Computed values

We ran PBEsol on Zn substituting for Ga in Sc2Ag3Ga2 (C2/m) (1 in 8) and found that its substitution energy is 0.37 eV. We ran r2SCAN on In substituting for Ga (site 1 of 4) in Ga2AlAsSb2 (Pm) (1 in 8) and found that its lattice constant a is 7.384 Å, its lattice constant b is 4.265 Å, its lattice constant c is 10.43 Å, its mean distance from the doped site to its 4 nearest neighbours is 2.741 Å and its change in volume per atom is 1.796 %. When the point defect Vac_{Hf}⁰ in orthorhombic HfTa3C4 (Cmmm) (32-atom supercell, referenced to the pure elements) is calculated with PBEsol, the formation energy is 5.66 eV. We ran LDA on the point defect In_{Sn} (site 2 of 3) in monoclinic CaPd6Sn6 (C2/m) (substituted fraction x = 1/12) (remark: doubtful: it includes the strain energy of another functional's geometry) and found that its substitution energy is -0.07 eV. When a neutral Mg vacancy in Mg3Y3IrCuZn (P3) (27-atom cell) is calculated with N12, the density of states within about 0.4 eV of the Fermi level is 0.777 states/eV per atom. We ran r2SCAN on tetragonal Ta5Ti6NbAl12 (I4/mmm) and found that its volume is 16.3 Å³ per atom. We ran HSE06 on the point defect Vac_{Rh}⁰ (12-fold site) in monoclinic Rh3PtGa2 (P2/m) (24 atoms per supercell) and found that its density of states within about 0.4 eV of the Fermi level is 0.513 states/eV per atom. We ran optB88-vdW on Mg4RhGa (I4/mcm) and found that its density of states within about 0.4 eV of the Fermi level is 0.373 states/eV per atom. When the point defect Vac_{Sc}⁰ in cubic MgScRh4 (F-43m) (24-atom supercell, referenced to the pure elements) is calculated with PBEsol, the formation energy is 4.84 eV. When the point defect Vac_{Pt}⁰ in rhombohedral HfPtGa6 (R-3m) (32 atoms per supercell) is calculated with r2SCAN, the mean outward shift of the defect site's first shell of neighbours is -0.457 Å and the largest shift of a host atom is 0.486 Å. When the point defect Vac_{Bi}⁰ (site 1 of 2) in tetragonal Ba8Bi5Se (I-4) (28-atom supercell, referenced to the pure elements) is calculated with r2SCAN+SOC (remark: doubtful: it includes the strain energy of another functional's geometry), the formation energy is 1.97 eV. We ran PET-OMat-S (machine-learned potential) on tetragonal La5As4S(110) surface (I4/mmm) (film 9.1 angstroms in thickness) and found that its surface energy is 0.58 J/m². We ran r2SCAN on a neutral Au vacancy (site 3 of 3) in Ba3Au4 (R-3) (28-atom cell, Au-rich) and found that its formation energy is 1.13 eV. We ran HSE06 on orthorhombic ScInN2(100) surface (Pmma) (film 11.3 angstroms in thickness) and found that its calculated smallest direct gap is 0.708 eV. When the point defect Cd_{In} in monoclinic InGaSe3 (P21/m) (substituted fraction x = 1/8) is calculated with PBEsol+D3(BJ), the calculated widest gap near the Fermi level is 0.394 eV and the calculated gap between filled and empty levels is 0.000 eV. We ran r2SCAN on AlVO4 (C2/m) (remark: doubtful) and found that its hole mass (harmonic mean over directions) is 3.163 m_e.